Simulation summary

Formula  Space group  Case  Method  Result
Fe4Zn3 intermetallic  I4/mmm  (0 0 1) facet, t_film = 10.0 Å  BEEF-vdW  net magnetic moment μ 1.09 μB/atom
TaPt6Al intermetallic  P4/mmm  neutral vacancy on the aluminum sublattice, simulation box of 32 atoms  r2SCAN  mean radial displacement of the defect's first coordination shell (positive outward) -0.001 angstrom; largest displacement magnitude among host-lattice atoms 0.058 angstrom
(0 1 0)-oriented HgCu2GeS3Se surface  Cm  t_film = 7.8 Å  r2SCAN  conduction band minimum below the vacuum level 4.47 eV
Nb2CuZn3 intermetallic  P63/mmc  (10-10) facet, t_film = 4.3 Å  HSE06  calculated electronic band gap 0.00 eV